Simulation summary

Cd2WMoO8 [P2] (-1.2% uniaxial strain along [001]) was studied in PBEsol, where its longest distance from Mo to its first shell of neighbours equals 1.900 Å and its mean transverse strain equals 0.455 %.
HfMoTiN3 [Imm2, #44] (+2% (001) biaxial strain) was studied in PBE, where its longest distance from Mo to its first shell of neighbours equals 2.307 Å and its strain normal to the (001) plane equals -1.794 %.
Within PBE, HfMo3N4 [P2/m] (-1% biaxial strain in the (001) plane) is found to have a longest distance from Mo to its first shell of neighbours of 2.214 Å and a strain normal to the (001) plane of 0.494 %.
Within PBE, W2MoSi6 [C2/m, #12] (-4.5% (001) biaxial strain) is found to have a longest distance from Mo to its first shell of neighbours of 2.603 Å and a strain normal to the (001) plane of 2.488 %.
WMoC2 [Pmm2] was studied in PBEsol, where its longest distance from Mo to its first shell of neighbours equals 2.193 Å.
WMoN2 [Imm2, #44] (uniaxial [100] strain of +0.5%) was studied in r2SCAN, where its longest distance from Mo to its first shell of neighbours equals 2.214 Å and its mean transverse strain equals -0.110 %.
Sn2WMoS8 [Pmm2, #25] (uniaxial [100] strain of +3%) was studied in PBE+D3(BJ), where its longest distance from Mo to its first shell of neighbours equals 2.446 Å and its mean transverse strain equals -0.486 %.
VMo4 [Fmmm, #69] (uniaxial [100] strain of -4.5%) was studied in PBE, where its longest distance from Mo to its first shell of neighbours equals 3.199 Å and its mean transverse strain equals 1.268 %.
Within r2SCAN, MoW2O9 [Cmmm, #65] (uniaxial [001] strain of +3%) is found to have a longest distance from Mo to its first shell of neighbours of 1.954 Å and a mean transverse strain of -0.208 %.
Within PBEsol, HfMoO5 [C2/m] (-0.8% uniaxial strain along [100]) is found to have a longest distance from Mo to its first shell of neighbours of 1.996 Å and a mean transverse strain of 0.291 %.
Within PBEsol, ZrMoN2 [C2/m, #12] (+1.6% (001) biaxial strain) is found to have a longest distance from Mo to its first shell of neighbours of 2.355 Å and a strain normal to the (001) plane of -1.089 %.
Within rev-vdW-DF2, epsilon-molybdenum(VI) oxide (uniaxial [010] strain of +1%) is found to have a longest distance from Mo to its first shell of neighbours of 1.958 Å and a mean transverse strain of -0.498 %.
Within PBEsol, Na2VMoO4 [C2/m] (+3% biaxial strain in the (010) plane) (remark: doubtful) is found to have a longest distance from Mo to its first shell of neighbours of 2.116 Å and a strain normal to the (010) plane of -1.440 %.
Within PBE+D3(BJ), WMo3S8 [Imm2, #44] (-0.5% (010) biaxial strain) is found to have a longest distance from Mo to its first shell of neighbours of 2.403 Å and a strain normal to the (010) plane of 0.172 %.
AlW2Mo3 [Pm] (+1% biaxial strain in the (100) plane) was studied in r2SCAN, where its longest distance from Mo to its first shell of neighbours equals 3.272 Å and its strain normal to the (100) plane equals -0.768 %.
WMo [Cmmm, #65] (-2% (001) biaxial strain) was studied in PBE, where its longest distance from Mo to its first shell of neighbours equals 2.762 Å and its strain normal to the (001) plane equals 1.855 %.
Within r2SCAN, TaWMo2 [P2/m, #10] (-2% (001) biaxial strain) is found to have a longest distance from Mo to its first shell of neighbours of 2.834 Å and a strain normal to the (001) plane of 2.006 %.
MoReS4 [Pm, #6] (+3% (001) biaxial strain) was studied in PBE+D3(BJ), where its longest distance from Mo to its first shell of neighbours equals 2.458 Å and its strain normal to the (001) plane equals -2.419 %.
WMoSi4 [C2/m, #12] (-3% (001) biaxial strain) was studied in PBEsol, where its longest distance from Mo to its first shell of neighbours equals 2.591 Å and its strain normal to the (001) plane equals 1.602 %.
Within PBEsol, ZrMoO4 [P21] (+3% uniaxial strain along [001]) is found to have a longest distance from Mo to its first shell of neighbours of 2.165 Å and a mean transverse strain of -1.012 %.
Within rVV10, WMoO6 [Pmc21, #26] (uniaxial [010] strain of +1%) is found to have a longest distance from Mo to its first shell of neighbours of 2.173 Å and a mean transverse strain of -0.312 %.
Within PBE+D3(BJ), W3MoSe4Te4 [Pmm2, #25] is found to have a longest distance from Mo to its first shell of neighbours of 2.713 Å.
Ti2HfMoC4 [P2/m, #10] (uniaxial [001] strain of +2.4%) was studied in PBE, where its longest distance from Mo to its first shell of neighbours equals 2.226 Å and its mean transverse strain equals -0.493 %.
W2Mo2SeTe7 [Pm, #6] (-1% (001) biaxial strain) was studied in PBE+D3(BJ), where its longest distance from Mo to its first shell of neighbours equals 2.822 Å and its strain normal to the (001) plane equals 1.566 %.
MoAg [Cmmm, #65] (uniaxial [001] strain of +2%) was studied in PBE, where its longest distance from Mo to its first shell of neighbours equals 3.289 Å and its mean transverse strain equals -0.561 %.
Within PBE+D3(BJ), Mo3ReS8 [Imm2, #44] (uniaxial [100] strain of +1.5%) is found to have a longest distance from Mo to its first shell of neighbours of 2.430 Å and a mean transverse strain of -0.344 %.
Within PBE, Mo2SbS2 [P21/m, #11] (uniaxial [001] strain of -3%) is found to have a longest distance from Mo to its first shell of neighbours of 2.868 Å and a mean transverse strain of 0.760 %.
MoReS2Se2 [Cm, #8] (uniaxial [010] strain of -1.6%) was studied in PBE+D3(BJ), where its longest distance from Mo to its first shell of neighbours equals 2.566 Å and its mean transverse strain equals 0.401 %.
Within PBE+D3(BJ), WMoSe4 [Pmmn, #59] (uniaxial [010] strain of +0.5%) is found to have a longest distance from Mo to its first shell of neighbours of 2.532 Å and a mean transverse strain of -0.027 %.
TiMoCSn [Pmm2, #25] was studied in PBEsol, where its longest distance from Mo to its first shell of neighbours equals 1.967 Å.
Within PBEsol, WMo3Ir2Pt2 [Pmm2, #25] (uniaxial [010] strain of +1.2%) is found to have a longest distance from Mo to its first shell of neighbours of 2.806 Å and a mean transverse strain of -0.276 %.
WMo3Te8 [Imm2] (-2.25% uniaxial strain along [100]) was studied in rev-vdW-DF2, where its longest distance from Mo to its first shell of neighbours equals 2.739 Å and its mean transverse strain equals 0.431 %.